DFT results

At the SCAN level, the Ta<sub>Zr</sub> defect in C1 Ru3 Zr1 [No. 221] (1/8 substitution) (remark: doubtful: it includes the strain energy of another functional's geometry) shows an energy of substitution of 1.16 eV.
At the HSE06 level, the Li<sub>Au</sub> defect in Au1 Ru2 Y3 [No. 123] (1/4 substitution) (remark: doubtful: it includes the strain energy of another functional's geometry) shows an energy of substitution of 1.39 eV.